At the r2SCAN level, a (201) slab of Nb2FeB2 (P4/mbm) shows an electron work function of 4.37 eV. At the r2SCAN level, Hf3Cu4Si2 (P-62m) shows a calculated band gap Eg of 0.00 eV. According to r2SCAN, TiNiGa (P-62m) (remark: the magnetic order is undecided) has a net magnetization of 0.12 μB/atom. According to r2SCAN, LaPt2GaSi (P4/nmm) has a D_calc of 11.05 g/cm3, an energy above the lowest-energy combination of other phases of -16 meV atom⁻¹, a cohesive energy (E_coh) of 5.71 eV/atom and a DOS at the Fermi level of 0.52 per eV per atom.